When tetragonal Sr₄In₂N (space group I4₁/amd) is calculated with r2SCAN, the V/N is 30 Å³ per atom.

We ran PBEsol on cubic Ir₇Co (space group Fm3̄m) and found that its V/N is 14 Å³ per atom.

We ran PBEsol+DMFT on rhombohedral TiScBr₆ (space group R3̄) (constrained to the TiGaBr₆ lattice) and found that its maximum long-time d-shell magnetic moment in the paramagnetic phase is 0.996 Bohr magnetons and its largest instantaneous d-shell moment m_inst is 1.444 Bohr magnetons.

When orthorhombic NbMoTi₂O₈ (space group C222) is calculated with r2SCAN, the formation enthalpy is -2.9 eV per atom.

When SiIBr2 (space group C2/m) is calculated with r²SCAN+D3(BJ), the formation enthalpy is -0.9 eV per atom.

We ran PBEsol on MgZnLa2Al2 (space group Immm) and found that its electronic DOS in a window of about ±0.2 eV centered on the Fermi energy is 0.962 states/eV per atom.

When rhombohedral VFe₄AlSi₂ (space group R3m) (-1.6% axial strain in the [0001] direction) is calculated with CHGNet 0.3.0 (machine-learned potential), the V/N is 11 Å³ per atom.

When tetragonal LuMn₂Sn₂ (space group I4/mmm) is calculated with PBEsol+SOC (remark: not the ground state), the net magnetization is 1.4 μB/atom.

When Hf2MoIn (space group P4/mmm) is calculated with PBEsol (remark: without LO-TO splitting), the highest Γ-point phonon frequency is 196 cm⁻¹.

When cubic MnRh₂S₄ (space group Fd3̄m) is calculated with LDA (VWN), the net magnetization is 0.0 μB/atom.

When NaLiGeTeO6 (space group R3) (+2% biaxial strain in the (0001) plane, other dimensions held) is calculated with GW (G₀W₀@r²SCAN), the theoretical E_gap is 5.8 eV.

We ran r2SCAN on tetragonal CrMoO₆ (space group P4/mmm) (at p = 2.5 GPa) and found that its unit cell dimension a is 3.702 Å, its lattice parameter c is 7.344 Å, its density is 4.026 g/cm³, its mean nearest-neighbor separation is 1.826 Å, its min. Mo–1NN distance is 1.851 Å and its longest Mo bond length in the first coordination shell is 1.887 Å.

When rhombohedral As₁₀Te₃ (space group R3̄m) (at p = 6 GPa) is calculated with LDA (remark: doubtful), the electronic DOS in a window of about ±0.4 eV centered on the Fermi energy is 0.222 states/eV per atom.

We ran SCAN on rhombohedral SnSi₆C₃Ge₄ (space group R3m) (remark: doubtful: it includes the strain energy of another functional's geometry) and found that its formation enthalpy is 0.4 eV per atom.

We ran MACE-MPA-0 (machine-learned potential) on rhombohedral ordered Sb₀.₅P₀.₅As₂Al₂ (space group R3m) (remark: without LO-TO splitting) and found that its highest Γ-point phonon frequency is 386 cm⁻¹.

We ran HSE06 on La6AgAuO12 (space group C2/m) (-4.5% biaxial strain in the (001) plane) and found that its unit cell dimension a is 7.560 Å, its b is 10.95 Å, its lattice parameter c is 7.556 Å, its density is 7.414 g/cm³, its mean nearest-neighbor separation is 2.150 Å and its min. Ag–1NN distance is 1.964 Å.